Computed values

Experimentally, AlP (F-43m) has a cohesive energy of 4.21 eV per atom (atomisation enthalpy). Experimentally, AlP (zincblende, F-43m) has a density of 2.42 g/cm³ (298 K). Within r2SCAN meta-GGA, AlP (space group No. 223) is found to have a mass density of 1.90 g/cm³ and a cohesive energy of 4.04 eV atom⁻¹.

Within r2SCAN meta-GGA, HfTiNi6 (space group P63/mmc) is found to have a mass density of 10.01 g/cm³, a formation energy with respect to competing phases of 21 meV/atom, a cohesive energy of 5.33 eV atom⁻¹ and a total density of states (TDOS) at EF of 0.18 per eV per atom.

LiRuAs (space group No. 129) was studied in r2SCAN meta-GGA, where its mass density equals 6.17 g/cm³, its cohesive energy equals 4.17 eV atom⁻¹ and its total density of states (TDOS) at EF equals 0.312 per eV per atom.

Within rev-vdW-DF2, Li2ZrN2 (space group No. 164) is found to have a mass density of 4.38 g/cm³ and a formation energy with respect to competing phases of -112 meV/atom.